Calculated properties

1. BaCaMgP2 (Cmc2_1): r²SCAN+rVV10 rms displacement at 298 K (Ba, a) 0.099 Å, rms displacement at 298 K (Ba, b) 0.095 Å, rms displacement at 298 K (Ba, c) 0.124 Å, rms displacement at 298 K (Ca, a) 0.096 Å, rms displacement at 298 K (Ca, b) 0.108 Å, rms displacement at 298 K (Ca, c) 0.088 Å